Computed values

Formula & Space group & Case & Method & 1D u_rms (Sr, 298 K, ML potential) [Å] \\
\hline
strontium indium lead hydride SrInPbH & P3m1 & element: Sr & PET-OMAD, harmonic, on a structure that the potential relaxed and DFT didn't & 0.166 \\